First-principles data

[r2SCAN meta-GGA] Na4Zr2Ge3O12 [R-3c]: hole mass (in the ab plane) = 2.1 m_e, hole mass (along c) = 7.2 m_e
[r2SCAN meta-GGA] As2CaCdNa2 [Pmc21, No. 26]: hole mass (along a) = 0.19 m_e, hole mass (along c) = 1.4 m_e, hole mass (along b) = 23 m_e
[r²SCAN+U] CF5FeO3Sr2 [P21/c, No. 14]: hole mass (at 2° from a) = 4.0 m_e, hole mass (at 2° from the normal to the ab plane) = 16 m_e
[r²SCAN+rVV10] Cs2PtI2Cl4 [I4/mmm]: hole mass (in the ab plane) = 9.9 m_e, hole mass (along c) = 0.033 m_e
[r²SCAN+U] NiO10Ta2Te2 [P-1, No. 2]: hole mass (at 8° from a) = 4.1 m_e, hole mass (at 8° from the normal to the ac plane) = 11 m_e
[r²SCAN+U+rVV10] Br6CsHgV [C2, No. 5]: hole mass (along b) = 7.3 m_e, hole mass (normal to the bc plane) = 21 m_e
[r2SCAN meta-GGA] PbBrF [P4/nmm]: hole mass (in the ab plane) = 1.1 m_e, hole mass (along c) = 1.1 m_e
[r²SCAN+rVV10] Mg2MnTe3 [Cc, No. 9]: hole mass (at 5° from a) = 1.3 m_e, hole mass (along b) = 1.4 m_e, hole mass (at 5° from the normal to the ab plane) = 4.7 m_e
[r²SCAN+rVV10] Cl8In2KTl [I-4, No. 82]: hole mass (in the ab plane) = 3.5 m_e, hole mass (along c) = 12 m_e
[r²SCAN+rVV10] Cl6OSr4 [P63mc, No. 186]: hole mass (in the ab plane) = 11 m_e, hole mass (along c) = 6.1 m_e
[r2SCAN meta-GGA] AtCsO8S2 [C2/m, No. 12]: hole mass (along b) = 3.2 m_e, hole mass (at 6° from the normal to the ab plane) = 25 m_e, hole mass (at 6° from a) = 37 m_e
[r²SCAN+rVV10] RbKSn2Br6 [R3]: hole mass (in the ab plane) = 0.52 m_e, hole mass (along c) = 0.72 m_e
[r²SCAN+rVV10] S3Th [Cmcm, No. 63]: hole mass (along a) = 0.82 m_e, hole mass (along c) = 1.9 m_e, hole mass (along b) = 5.6 m_e
[r²SCAN+rVV10] HI3O8 [P21/c, No. 14]: hole mass (along b) = 1.9 m_e, hole mass (at 16° from a) = 2.3 m_e, hole mass (at 16° from the normal to the ab plane) = 6.0 m_e
[r²SCAN+U+rVV10] Cl6MnZn2 [C2/c, No. 15]: hole mass (along b) = 4.3 m_e, hole mass (at 19° from [10−1]) = 10 m_e, hole mass (at 15° from [101]) = 37 m_e
[r²SCAN+rVV10] C19H15N3O2 [P-1, No. 2]: hole mass (at 10° from [110]) = 8.9 m_e, hole mass (at 2° from [1−10]) = 16 m_e